Calculated properties

BaIn2Ga2 [I4/mmm] was studied in HSE06 (remark: without LO-TO splitting), where its highest phonon wavenumber at q = 0 (without LO–TO splitting) equals 210 cm⁻¹.

BiCdSrF [P4/nmm] (ε = +2% along [110], all other strain components zero) was studied in HSE06 (remark: without LO-TO splitting), where its highest phonon wavenumber at q = 0 (without LO–TO splitting) equals 211 cm⁻¹.

Within r2SCAN, Bi3GaO [Pm-3m] is found to have a density of states within about 0.4 eV of the Fermi energy of 0.696 states/eV per atom and an ω_max(Γ) of the simulation cell of 229.4 cm⁻¹.

Within PET-MAD-S 1.6 (machine-learned potential), AlZnMg [I4mm] (remark: without LO-TO splitting) is found to have a highest phonon wavenumber at q = 0 (without LO–TO splitting) of 248 cm⁻¹.

chalcopyrite AgAlS2 [I-42d] (+2% uniaxial strain along [001]) was studied in r2SCAN, where its mean strain normal to the load axis equals -0.793 %.

In₃AlSi₂S₂ [C2] was studied in GW (G₀W₀@PBE), where its computed energy band gap equals 1.5 eV.

ordered Nb₀.₅Ta₀.₅Mo₂ [Cmmm] (shear strain of +3% between the [100] and [001] directions) was studied in r2SCAN (remark: without LO-TO splitting), where its highest phonon wavenumber at q = 0 (without LO–TO splitting) equals 274 cm⁻¹.

RhIr [P6̄m2] was studied in r2SCAN, where its density of states within about 0.2 eV of the Fermi energy equals 1.406 states/eV per atom, its average Fermi velocity equals 4.292 10⁵ m/s, its Hill shear modulus equals 131.1 GPa, its Young's modulus (Voigt–Reuss–Hill average) equals 347.3 GPa, its elastic stiffness constant C11 equals 553.1 GPa and its elastic stiffness constant C12 equals 204.8 GPa.

Ba3Y [P4/mmm] was studied in r2SCAN, where its formation energy from the elements equals 0.2 eV/atom.

Within r2SCAN, LuNbSe4 [C2/c] is found to have a volume per atom of 24 Å^3/atom.

Within SevenNet-0 (machine-learned potential), Au₃Ta [P6̄m2] is found to have a volume per atom of 18 Å^3/atom.

Within PET-OMat-S (machine-learned potential), CdZnPd₄Ca₄ [C2/m] is found to have a Hill shear modulus of 24.18 GPa, a Young's modulus (Voigt–Reuss–Hill average) of 63.81 GPa, a ν_VRH of 0.320, a longitudinal sound velocity vl (polycrystalline) of 4.033 km/s, a S-wave velocity of the polycrystalline material of 2.076 km/s and an elastic Debye temperature θD of 244.8 K.

Within optPBE-vdW, BeMg₃S₄ [R3̄m] is found to have a lowest optical-branch frequency at the BZ center (negative for an imaginary mode) of -226.6 cm⁻¹.

Within rev-vdW-DF2, 1T-zirconium disulphide [P3̄m1] is found to have an average κL at 300 K of 12.09 W/m-K, a κL perpendicular to c at 300 K of 16.23 W/m-K, a c-axis κ_lat at 300 K of 3.800 W/m-K and an isotopically pure lattice thermal conductivity κ_pure at 300 K, averaged over x, y and z of 12.28 W/m-K. In the lab, ZrS2 (P-3m1) shows a thermal conductivity of 2.22 W/(m K).

Within HSE06, Ti3AuRh2 [P4/mmm] is found to have a net magnetic moment μ of 0.4 Bohr magnetons per atom.

Within r2SCAN, InCuAg₂ [I4/mmm] (cell parameters taken from Pd₂CuIn) is found to have a ρ0λ within the basal plane of 8.412 10⁻¹⁶ Ω m² and a c-axis resistivity scaling figure of merit (ρ0λ) of 8.022 10⁻¹⁶ Ω m².

BiCu₂LiS₄ [I4̄2m] (+0.75% isotropic strain within the (001) plane) was studied in r2SCAN, where its density of states within about 0.2 eV of the Fermi energy equals 0.418 states/eV per atom, its E_strain equals 0.351 meV per atom and its average in-plane stress (tensile positive) equals 0.371 GPa.

SnZn₂Cs₂Te₄ [C2/m] was studied in r2SCAN, where its density ρ equals 5.192 g/cm^3, its mean nearest-neighbour distance equals 2.975 Å, its lattice parameter a equals 17.07 Å, its cell parameter along the b axis equals 4.541 Å, its unit cell dimension c equals 8.959 Å and its lattice angle β of the conventional cell equals 109.2 °.

Pd₂NiSc₉ [Immm] was studied in PET-OMat-S (machine-learned potential), where its B0 equals 62 GPa.

Within PBEsol, CsO₃Cl [P2₁/m] (remark: without LO-TO splitting) is found to have a highest phonon wavenumber at q = 0 (without LO–TO splitting) of 928 cm⁻¹.

Pt₃C [R3̄c] was studied in PBEsol, where its ω_max(Γ) of the simulation cell equals 531.1 cm⁻¹.

Pb₃CdSe₂STe [Cm] was studied in r2SCAN, where its lowest optical-branch frequency at the BZ center (negative for an imaginary mode) equals 34.79 cm⁻¹.

Cs2Ag2HfSe4 [C222] was studied in LDA (remark: doubtful: it includes the strain energy of another functional's geometry), where its formation energy from the elements equals -1.0 eV/atom.

CaBa₂SeO₆ [Fm3̄m] was studied in GW (G₀W₀@r²SCAN), where its computed energy band gap equals 5.1 eV.

ZnCuTi [P4mm] was studied in PET-OMat-S (machine-learned potential) (remark: without LO-TO splitting), where its highest phonon wavenumber at q = 0 (without LO–TO splitting) equals 224 cm⁻¹.

Within r²SCAN-L, Ga₂Ag₃Ca [Cmmm] (+2% isotropic strain within the (001) plane) is found to have a density of states within about 0.2 eV of the Fermi energy of 0.362 states/eV per atom and an average in-plane stress (tensile positive) of 2.208 GPa.

Within r2SCAN, AlFe₂Ta [Fm3̄m] (cell parameters taken from VFe₂Al) is found to have a mean nearest-neighbour distance of 2.450 Å and a mean bond length between the Ta site and its 8 nearest neighbours of 2.450 Å.

Rh₂Zr [P6₃/mmc] was studied in SevenNet-0 (machine-learned potential), where its lowest optical-branch frequency at the BZ center (negative for an imaginary mode) equals 29.54 cm⁻¹.

LiZrPdGa [I-4m2] was studied in HSE06, where its computed energy band gap equals 1.1 eV.

InGa2BAs3P [Cm] was studied in PBEsol, where its lowest optical-branch frequency at the BZ center (negative for an imaginary mode) equals 44.70 cm⁻¹.

Within MACE-MPA-0 (machine-learned potential), TlPbCsCl₆ [P312] (-1% isotropic strain within the (112̄0) plane) is found to have a volume per atom of 41 Å^3/atom.

ZrLiSe₂ [P3̄m1] (+0.75% axial strain in the [0001] direction) was studied in r2SCAN (remark: without LO-TO splitting), where its highest phonon wavenumber at q = 0 (without LO–TO splitting) equals 314 cm⁻¹.